Computed values

When TiPt2CuAl2 [No. 10] is calculated with PET-OMat-S (machine-learned potential), the V/N is 15.3 Å³ per atom.
We ran HSE12s on the (100) surface of LaPdGeP [P4/nmm] (10.4 Å film) and found that its calculated band gap is 0.00 eV.
We ran HSE06 hybrid DFT on a (001)-oriented film of CaMgS2 (thickness ≈ 8 Å, indices referred to the ordered cell) and found that its ionization energy is 5.76 eV.
When SnPb3 [No. 122] is calculated with PET-MAD-S 1.6 (machine-learned potential), the ω_max(Γ) of the simulation cell is 109.4 cm⁻¹.
When Rh2Ni2AsP [P4mm] is calculated with DFT (PBEsol), the density of states N(E) averaged over approximately EF ± 0.4 eV is 0.240 states/eV per atom, the Voigt–Reuss–Hill shear modulus is 82.71 GPa, the Young's modulus E in the Hill approximation is 221.8 GPa, the elastic stiffness constant C11 is 298.6 GPa, the elastic stiffness constant C12 is 187.8 GPa and the elastic stiffness constant C13 is 179.2 GPa.
We ran HISS on neutral antisite Mo on the W sublattice in NbW2MoS8 [No. 44] (24-atom host supercell) and found that its density of states N(E) averaged over approximately EF ± 0.4 eV is 0.185 states/eV per atom.
When Pt on the Au site in NbAu2 [No. 63] (1/24 substitution) is calculated with HSE06 hybrid DFT, the density of states N(E) averaged over approximately EF ± 0.4 eV is 0.371 states/eV per atom.
When ordered Mn3Si0.25Ge0.75 [No. 221] is calculated with DFT (PBEsol) (remark: doubtful), the density of states N(E) averaged over approximately EF ± 0.4 eV is 0.845 states/eV per atom, the electron spin polarization in an energy window around EF is 73.84 %, the Voigt–Reuss–Hill shear modulus is 95.09 GPa, the Young's modulus E in the Hill approximation is 249.4 GPa, the ω_max(Γ) of the simulation cell is 355.5 cm⁻¹ and the maximum local spin moment is 2.557 μ_B.